Simulation summary

Ag2In2Sn [No. 127], (100) surface plane, 4.1 Å film by DFT-PBEsol (remark: doubtful) → density of electronic states g(E) within roughly 0.2 eV on either side of the Fermi level 0.565 states/eV per atom
IrPdGe2 [No. 31], (100) surface plane, 3.6 Å film by DFT (LDA) → density of electronic states g(E) within roughly 0.2 eV on either side of the Fermi level 0.650 states/eV per atom
Zr2TiNb2N5 [No. 107], (110) surface plane, 8.8 Å film by DFT-HSE06 → density of electronic states g(E) within roughly 0.2 eV on either side of the Fermi level 0.248 states/eV per atom
ZrNiAl-type LaPdSn, (10-10) surface plane, 19.7 Å film by rev-vdW-DF2 → density of electronic states g(E) within roughly 0.2 eV on either side of the Fermi level 0.462 states/eV per atom
Nb2MoGe6 [No. 21], (001) surface plane, 20.1 Å film by DFT-PBEsol → density of electronic states g(E) within roughly 0.2 eV on either side of the Fermi level 0.529 states/eV per atom
MgAuSb [No. 216] by r²SCAN+D3(BJ) → density of electronic states g(E) within roughly 0.2 eV on either side of the Fermi level 0.134 states/eV per atom
HfTiNbN3 [P3m1], (11-20) surface, 4.6 Å film by DFT-r2SCAN → density of electronic states g(E) within roughly 0.2 eV on either side of the Fermi level 0.549 states/eV per atom
BaSn3, film with its surfaces parallel to the (0001) planes, about 8 Å thick by DFT-r2SCAN → density of electronic states g(E) within roughly 0.2 eV on either side of the Fermi level 0.634 states/eV per atom
Ni2GaGe2 [No. 59], (100) surface plane, 8.0 Å film by DFT (LDA) → density of electronic states g(E) within roughly 0.2 eV on either side of the Fermi level 0.389 states/eV per atom
ScZrTiAl [No. 129], (100) surface plane, 6.2 Å film by r²SCAN+SOC → density of electronic states g(E) within roughly 0.2 eV on either side of the Fermi level 1.449 states/eV per atom
Sr3IrN3 [No. 176], (0001) surface plane, 7.9 Å film by SG4 → density of electronic states g(E) within roughly 0.2 eV on either side of the Fermi level 0.824 states/eV per atom
HfPd2In, (110) film, about 10 Å thick by DFT-HSE06 → density of electronic states g(E) within roughly 0.2 eV on either side of the Fermi level 0.406 states/eV per atom
Cu3Sn [No. 221] by DFT (LDA) → density of electronic states g(E) within roughly 0.2 eV on either side of the Fermi level 0.278 states/eV per atom, mean carrier speed at the Fermi energy 11.03 10⁵ m/s
Ta5Rh4Pd [No. 123], (101) surface plane, 5.6 Å film by vdW-DF-C09 (remark: doubtful) → density of electronic states g(E) within roughly 0.2 eV on either side of the Fermi level 0.995 states/eV per atom
ruthenium [No. 166], (0001) surface plane, 4.3 Å film by DFT-r2SCAN → density of electronic states g(E) within roughly 0.2 eV on either side of the Fermi level 1.295 states/eV per atom
Mo4Cr3 [No. 139] by DFT (LDA) → density of electronic states g(E) within roughly 0.2 eV on either side of the Fermi level 0.728 states/eV per atom